{"compound": "missing oxygen atom in amorphous In-Ga-Zn oxide with In, Ga and Zn in the atomic ratio 2:1:2", "system": "161-atom cell, configuration 4", "method": "r2SCAN + transition-state theory", "remark": "a learned potential made the glass; not checked against measurements; corrected for the glass's own relaxation", "common logarithm of the defect's effective diffusion coefficient in cm² s⁻¹, 100 °C, EF = EC, trapping at charge 0 included": -20.3, "common logarithm of the defect's effective diffusion coefficient in cm² s⁻¹, 200 °C, EF = EC, trapping at charge 0 included": -16.3, "common logarithm of the defect's effective diffusion coefficient in cm² s⁻¹, 300 °C, EF = EC, trapping at charge 0 included": -13.7, "common logarithm of the defect's effective diffusion coefficient in cm² s⁻¹, 400 °C, EF = EC, trapping at charge 0 included": -11.9}
{"compound": "Nb at the Σ5 (310)[001] symmetric tilt grain boundary in bcc Mo", "system": "one solute atom per 0.78 nm²", "method": "RPBE", "remark": "only its sign in r2SCAN was checked against measurements", "change in Griffith work of interfacial separation per solute atom (Rice-Wang, negative if embrittling), solute at the energetically preferred site on either fracture surface [eV]": -0.10}
{"compound": "gas-phase abstraction reaction of GeCl2 with SiH3 to give GeCl and SiH3Cl", "method": "ωB97X-D3(BJ)", "r(Si–Cl) for the bond formed in the second product [Å]": 2.05, "BO_Mayer(Si–Cl) of the new bond in product 2": 1.13, "partial atomic charge of silicon in the second product (Hirshfeld method) [e]": 0.34}
{"compound": "amorphous Si3N4 with 4.3 NH2 and 4.3 NH per nm²", "system": "reaction [C2F3O2]* + Mo(CO)6 → [C2F3O2]Mo(CO)5* + CO at a full inhibitor layer of CF3COOH (bound by CF3COOH + NH2* → C2O2F3* + NH3; 3.4 per nm²), less one molecule per cell,, 1.16 nm² cell, gas at 10 Pa", "method": "transition-state theory on r2SCAN+rVV10", "remark": "not checked against measurements; its edge-sharing tetrahedra may be unusually reactive; one patch of a glass that a learned potential made; the slab has a lower form; with estimated vibrations", "log10(r_net / s⁻¹) per site at 150 °C, competing reactions neglected": -9.8, "log10(r_net / s⁻¹) per site at 250 °C, competing reactions neglected": -7.9, "log10(r_net / s⁻¹) per site at 350 °C, competing reactions neglected": -6.5}
{"compound": "hydroxylated α-Al2O3(0001) termination with 15.3 μ-OH/nm²", "system": "Cl atom (in ClHf; bonded to Hf) of the adsorbed product of the step O-H* + (O)2HfCl2* → (O)3HfCl* + HCl (earlier: HfCl4 binds at O-H and loses Cl as HCl, then the grafted group loses Cl as HCl to another O-H), at a coverage of 0.73/nm²", "method": "r2SCAN ΔSCF on r2SCAN+rVV10 geometries", "remark": "its lab check passed, but had no case like this; the product may have lower forms", "Cl 2p3/2 core-level binding energy (CLBE, from the surface's pre-adsorption vacuum level, aligned to one measured peak) [eV]": 203.02}
{"compound": "Zr(NEtMe)4 adsorbed on bare α-quartz SiO2(0001), closed by siloxane bridges", "system": "coverage 0.70 per nm², intact", "method": "r2SCAN+rVV10 in VASP", "remark": "not checked against measurements", "adsorbate binding energy Eb (more negative = stronger binding) [eV]": -0.78}
{"compound": "AlMe2Cl on the (111) face of bare Al", "system": "not dissociated, surface concentration 0.91E14 cm-2", "method": "r2SCAN+rVV10", "adsorbate-induced work-function shift, Δφ [eV]": 0.11}
{"compound": "3C-SiC", "space_group": "F-43m", "system": "hydrogen substitutional on carbon (HC), charge state +1, off-site H (interstitial–vacancy-like), free-carrier scattering neglected, defect concentration 1×10²⁰ cm⁻³", "method": "HSE06 (partly with r2SCAN force constants) + T-matrix and Boltzmann transport", "remark": "the same calculation in r2SCAN missed its lab check on dopants that give free carriers; the defect's scattering is probably a little low; may not be converged in the phonon mesh; from a small supercell, whose images affect the defect strongly", "κL (300 K, defect IFC perturbation only) [W m⁻¹ K⁻¹]": 176}
{"compound": "free-standing ZrO2 slab (parent phase: antipolar orthorhombic Pbca, orientation: (100), cation layers: 6)", "system": "indices for (a, b, c) = (10.1, 5.3, 5.1) Å, 1 HF(ads) per 27 Å² on each side", "method": "LDA on r2SCAN+rVV10 geometries", "remark": "not checked against measurements", "surface formation energy (mean of both faces, relative to the crystal and free HF at 0 K) [J/m2]": 0.46, "formation energy relative to monoclinic P21/c bulk and gas-phase HF at 0 K [meV per cation]": 154.7, "total energy of the corresponding bulk phase relative to the bulk m-phase (P21/c) [meV per cation]": 26.4, "integral adsorption energy per HF, starting from the uncovered film (negative for exothermic uptake) [eV]": -2.486}
{"compound": "a-In–Ga–Zn–O with cation ratio In:Ga:Zn = 1:2:1", "system": "Zn atom (bonded to 4 O; 3.71 Å from the defect) at interstitial H (charge -1; as a hydroxyl; nearest metals Ga at 2.5 Å, Ga at 2.6 Å, Ga at 2.9 Å, Ga at 3.0 Å and Zn at 3.2 Å)", "method": "r2SCAN meta-GGA", "remark": "not checked against measurements; a learned potential made the glass; metals trap two of the electrons, and in HSE06 such forms are almost never as stable as charge +1; without the cell's charged background, about 0.2 eV higher per unit of positive charge; with the core hole its sign may differ", "initial-state Zn 1s core-level shift (CLS) from the mean Zn binding energy in the defect-free film [eV]": -0.33, "initial-state ΔBE(Zn 1s) vs. the same atom without the defect [eV]": 0.00}
{"compound": "Zn_Ta in a-TaN", "system": "arithmetic mean over sites", "method": "r2SCAN meta-GGA", "remark": "not checked against measurements; a learned potential made the glass; only 1 site gave a value; sites were chosen for an easy hop of the host's atom", "energy barrier for hopping into an adjacent Ta vacancy [eV]": 0.12}
{"compound": "a-In–Ga–Zn–O with cation ratio In:Ga:Zn = 10:1:1", "system": "O atom (neighbours In at 2.05 Å (which has 4 O), In at 2.05 Å (5 O), In at 2.07 Å (5 O)), sample 3, generated by quenching, no defect introduced", "method": "LAK ΔSCF on r2SCAN geometries", "remark": "not checked against measurements; a learned potential made the glass", "O 1s XPS binding energy shift vs. the mean over O atoms in the defect-free film [eV]": 0.07}